Computed values

Formula	Case	Functional	Remark	Result
aqueous-phase reaction of H₂O₂ with the gallium silicate model cluster Ga(OH)₂(H₂O)–OSi(OH)₃ that breaks the Ga–O bond but preserves the O–O bond	3 further explicit waters, etchant at 1 mol/L, a path on which the metal first binds the new group	LC-ωPBE-D3(BJ)/SMD//B3LYP-D4	this method missed its lab check; includes the metal's uptake of water; the metal may hold too few waters; forms with a further bridge, which can be much lower, were left out	reactant-complex free energy at 25 °C, referenced to the free reactants -7.0 kJ/mol; Gibbs free energy of the first transition state (Ga-O bond formation) relative to the separated reactants at 25 °C 15.0 kJ/mol; ΔG of the first intermediate (bond unbroken, new non-aqua ligand on the metal) vs. separated reactants at 25 °C 7.6 kJ/mol; Gibbs energy ΔG at 25 °C of transition state 2 (2 hydrogen transfers) referenced to infinitely separated reactants 16.2 kJ/mol; G(INT2) − G(separated reactants) at 25 °C (bond intact, new non-aqua ligand on the metal) 0.3 kJ/mol; Gibbs free energy change at 25 °C from the separated reactants to the third transition state (2 H transfers) 30.5 kJ/mol
Ge–H oxidation in GeH(SiH₃)₂–H (SiGe model cluster) by HO₂⁻(aq)	3 further explicit waters, etchant at 1 mol/L, one-step oxidation	PBE0-D3(BJ)/SMD//B3LYP-D4	this method missed its lab check	reactant-complex free energy at 25 °C, referenced to the free reactants 22.0 kJ/mol; ΔG‡ relative to separated reactants for Ge-O bond formation, H-O bond formation, Ge-H bond breaking, O-O bond breaking and H transfer, 25 °C 108.5 kJ/mol; G(product complex) − G(separated reactants) at 25 °C -332.7 kJ/mol
wet-etch step in which H₃PO₄ in water breaks the Sc-O bond of the Sc₂O₃ cluster model Sc(OH)F(H₂O)-OSc(OH)₂(H₂O)	3 further explicit waters, etchant at 1 mol/L, a path on which the metal first binds the new group	ωB97M-V/SMD//B3LYP-D4	this method missed its lab check; includes the metal's uptake of water; the metal may hold too few waters; forms with a further bridge, which can be much lower, were left out	reactant-complex free energy at 25 °C, referenced to the free reactants -123.1 kJ/mol; Gibbs free energy of the first transition state (Sc-O bond formation) relative to the separated reactants at 25 °C -114.0 kJ/mol; ΔG of the first intermediate (bond unbroken, new non-aqua ligand on the metal) vs. separated reactants at 25 °C -163.2 kJ/mol; relative free energy of TS2 at 25 °C (Sc-O bond formation, separated reactants taken as zero) -135.6 kJ/mol; G(INT2) − G(separated reactants) at 25 °C (bond intact, new non-aqua ligand on the metal) -159.1 kJ/mol
the aqueous cleavage of the Si-H bond of SiH(SiH3)(OH)-H (a cluster model of silicon) by HF	3 further explicit waters, etchant at 1 mol/L, associative path	DLPNO-CCSD(T)/CBS//B3LYP-D4 plus ωB97M-V/SMD solvation	this method missed its lab check	reactant-complex free energy at 25 °C, referenced to the free reactants 23.9 kJ/mol; ΔG(INT) vs. separated reactants (adduct, 25 °C) 69.5 kJ/mol; Gibbs free energy of TS2 (Si–H bond cleavage with H transfer) relative to the separated reactants at 25 °C 73.2 kJ/mol; G(product complex) − G(separated reactants) at 25 °C -73.9 kJ/mol
wet-etch step in which liquid water breaks the Si-H bond of the silicon model cluster Si(SiH₃)₃-H	2 further explicit waters, in pure water, direct path with no adduct	LC-ωPBE-D3(BJ)/SMD//B3LYP-D4	this method missed its lab check	reactant-complex free energy at 25 °C, referenced to the free reactants 23.4 kJ/mol; free energy barrier measured from the isolated reactants at 25 °C for forming Si–O and breaking Si–H with 3 H transfers 163.0 kJ/mol; G(product complex) − G(separated reactants) at 25 °C -16.2 kJ/mol
the aqueous cleavage of the Ge-N bond of Ge(OH)3-NHGeH3 (a cluster model of germanium oxynitride) by H2O2 (keeping its O-O bond)	3 further explicit waters, etchant at 1 mol/L, associative path	r²SCAN-D4/SMD//B3LYP-D4	this method missed its lab check	reactant-complex free energy at 25 °C, referenced to the free reactants 8.5 kJ/mol; Gibbs energy change at 25 °C on going from the separated reactants to transition state 1 (Ge-O formation accompanied by 2 H transfers) 33.1 kJ/mol; Gibbs free energy of the first intermediate (adduct) relative to the separated reactants at 25 °C -15.8 kJ/mol; relative free energy ΔG of transition state 2 (Ge–O bond making accompanied by 3 H transfers) at 25 °C with the separated reactants taken as zero 19.9 kJ/mol; G(INT2, adduct) − G(separated reactants) at 25 °C 3.7 kJ/mol; G(TS3, Ge-O breaking) − ΣG(isolated reactants) at 25 °C 16.5 kJ/mol
the aqueous cleavage of the Si-H bond of Si(SiH3)2(OH)-H (a cluster model of silicon) by NH2O⁻	3 further explicit waters, etchant at 1 mol/L, associative path	ωB97M-V/C-PCM//B3LYP-D4	this method missed its lab check	reactant-complex free energy at 25 °C, referenced to the free reactants -28.5 kJ/mol; relative Gibbs energy of TS1 (Si-O bond forming and H transfer, 25 °C, separated reactants taken as zero) 5.8 kJ/mol; ΔG(INT) vs. separated reactants (adduct, 25 °C) -13.5 kJ/mol; G_TS2 − ΣG(isolated reactants) at 25 °C (cleavage of the Si–H bond accompanied by 2 H transfers) 26.1 kJ/mol; G(product complex) − G(separated reactants) at 25 °C -93.8 kJ/mol
the aqueous cleavage of the Si-O bond of Si(OH)3-OB(OH)3⁻ (a cluster model of borosilicate glass) by H3PO4 with H3O⁺	3 further explicit waters, etchant at 1 mol/L, its parts already together, associative path	ωB97M-V/C-PCM//B3LYP-D4	this method missed its lab check	reactant-complex free energy at 25 °C, referenced to the free reactants -58.9 kJ/mol; Gibbs free energy of the first transition state (Si-O bond formation) relative to the separated reactants at 25 °C -2.0 kJ/mol; Gibbs free energy of the first intermediate (adduct) relative to the separated reactants at 25 °C -8.9 kJ/mol; Gibbs energy ΔG of transition state 2 (transfer of hydrogen) relative to the infinitely separated reactants at 25 °C -2.5 kJ/mol; G(INT2, adduct) − G(separated reactants) at 25 °C -9.1 kJ/mol; G(TS3, Si-O breaking) − ΣG(isolated reactants) at 25 °C -7.5 kJ/mol
Si-H bond scission in Si(OH)₃-H by HF₂⁻ with NH₄⁺ in water	3 further explicit waters, etchant at 1 mol/L, its parts already together, associative path	LC-ωPBE-D3(BJ)/SMD//B3LYP-D4	this method missed its lab check	reactant-complex free energy at 25 °C, referenced to the free reactants 10.1 kJ/mol; Gibbs free energy of the first transition state (Si-F bond formation) relative to the separated reactants at 25 °C 56.1 kJ/mol; ΔG(INT) vs. separated reactants (adduct, 25 °C) 30.5 kJ/mol; Gibbs free energy of TS2 (Si–H bond cleavage with H transfer) relative to the separated reactants at 25 °C 67.7 kJ/mol; G(product complex) − G(separated reactants) at 25 °C -75.1 kJ/mol
SiH-Si + OH⁻ reaction in water (Si–Si cleavage, (111)-like corner of the H-capped Si10 cage)	3 further explicit waters, etchant at 1 mol/L, associative path	ωB97M-V/SMD//B3LYP-D4	this method missed its lab check	reactant-complex free energy at 25 °C, referenced to the free reactants 28.7 kJ/mol; Gibbs free energy of the first transition state (Si-O bond formation) relative to the separated reactants at 25 °C 56.9 kJ/mol; Gibbs free energy of the first intermediate (adduct) relative to the separated reactants at 25 °C 27.3 kJ/mol; G(INT2) − G(separated reactants) at 25 °C (bond broken, new group on the center) 24.5 kJ/mol; TS3 free energy referenced to the free reactants (H transfer, 25 °C) 53.7 kJ/mol; G(product complex) − G(separated reactants) at 25 °C -50.0 kJ/mol
Si–N bond cleavage in Si(NHSiH₃)₂(NH₂)-NH₂ (a silicon nitride cluster model) by HF₂⁻ with NH₄⁺ in aqueous solution	3 further explicit waters, etchant at 1 mol/L, its parts already together, associative path	ωB97M-V/SMD//B3LYP-D4	this method missed its lab check	reactant-complex free energy at 25 °C, referenced to the free reactants 15.6 kJ/mol; Gibbs free energy of the first transition state (Si-F bond formation) relative to the separated reactants at 25 °C 22.8 kJ/mol; ΔG(INT) vs. separated reactants (adduct, 25 °C) -33.9 kJ/mol; Gibbs energy at 25 °C of the second transition state, where the silicon–nitrogen bond breaks, referenced to infinitely separated reactants -13.0 kJ/mol; G(product complex) − G(separated reactants) at 25 °C -74.5 kJ/mol
Si–N scission reaction between F⁻ and a water-solvated silicon nitride cluster (Si(NH₂)₂(OH)-NHSiH₃)	4 further explicit waters, etchant at 1 mol/L, associative path	ωB97M-V/C-PCM//B3LYP-D4	this method missed its lab check	reactant-complex free energy at 25 °C, referenced to the free reactants 15.6 kJ/mol; Gibbs free energy of the first transition state (Si-F bond formation) relative to the separated reactants at 25 °C 54.1 kJ/mol; Gibbs free energy of the first intermediate (adduct) relative to the separated reactants at 25 °C 28.5 kJ/mol; Gibbs energy ΔG of transition state 2 (transfer of hydrogen) relative to the infinitely separated reactants at 25 °C 66.9 kJ/mol; G(INT2, adduct) − G(separated reactants) at 25 °C 59.3 kJ/mol; G(product complex) − G(separated reactants) at 25 °C 12.6 kJ/mol
rupture of the In–O linkage of In(OH)₂(H₂O)-OIn(OH)₂(H₂O) (a molecular model of In₂O₃) in water on attack by HO₂⁻ (whose O–O linkage stays intact)	3 further explicit waters, etchant at 1 mol/L, a path on which the metal first binds the new group	LC-ωPBE-D3(BJ)/SMD//B3LYP-D4	this method missed its lab check; includes the metal's uptake of water; the metal may hold too few waters; forms with a further bridge, which can be much lower, were left out	reactant-complex free energy at 25 °C, referenced to the free reactants -71.2 kJ/mol; G(TS3, In-O breaking) − ΣG(isolated reactants) at 25 °C -33.8 kJ/mol; G(product complex) − G(separated reactants) at 25 °C -40.2 kJ/mol
the aqueous cleavage of the Si-N bond of SiF3-NHSi(CH3)3 (a cluster model of SiCN) by H3PO4	3 further explicit waters, etchant at 1 mol/L, associative path	ωB97M-V/SMD//B3LYP-D4	this method missed its lab check	reactant-complex free energy at 25 °C, referenced to the free reactants 32.8 kJ/mol; Gibbs free energy of the first intermediate (adduct) relative to the separated reactants at 25 °C 12.5 kJ/mol; Gibbs energy ΔG of transition state 2 (transfer of hydrogen) relative to the infinitely separated reactants at 25 °C 21.7 kJ/mol; G(INT2, adduct) − G(separated reactants) at 25 °C -12.6 kJ/mol; free-energy change at 25 °C on going from the isolated reactants to the third transition state (formation of the Si-O bond) 4.5 kJ/mol; ΔG(INT3, adduct) vs. separated reactants at 25 °C -36.5 kJ/mol
aqueous cleavage of the Ga-O bond of Ga(OH)2(H2O)-OZn(OH)(H2O)2 (a cluster model of an oxide of In, Ga, Zn or Sn, such as IGZO or ITO) by HF with H3O⁺	3 further explicit waters, etchant at 1 mol/L, its parts already together, a path on which the metal first binds the new group	r²SCAN-D4/SMD//B3LYP-D4	this method missed its lab check; includes the metal's uptake of water; the metal may hold too few waters; forms with a further bridge, which can be much lower, were left out	reactant-complex free energy at 25 °C, referenced to the free reactants -81.2 kJ/mol; Gibbs free energy of the first transition state (Ga-F bond formation) relative to the separated reactants at 25 °C -54.8 kJ/mol; ΔG‡ of TS2 (Ga–O scission with 2 H transfers, 25 °C) measured from the separated reactants -59.9 kJ/mol
Sc-N bond breaking by HF(aq) plus H₃O⁺(aq) in ScN modeled as a Sc(OH)F(H₂O)-NHSc(OH)₂(H₂O) cluster	3 further explicit waters, etchant at 1 mol/L, its parts already together, a path on which the metal first binds the new group	r²SCAN-D4/SMD//B3LYP-D4	this method missed its lab check; includes the metal's uptake of water; the metal may hold too few waters; forms with a further bridge, which can be much lower, were left out	reactant-complex free energy at 25 °C, referenced to the free reactants -161.9 kJ/mol; Gibbs free energy of the first transition state (Sc-F bond formation) relative to the separated reactants at 25 °C -131.8 kJ/mol; intermediate free energy referenced to the free reactants (bond not yet broken, entering group other than water bonded to the metal, 25 °C) -191.5 kJ/mol; Gibbs free energy ΔG at 25 °C of the second transition state, in which the Sc–N bond breaks and H is transferred, referenced to infinitely separated reactants -148.5 kJ/mol; G(product complex) − G(separated reactants) at 25 °C -250.5 kJ/mol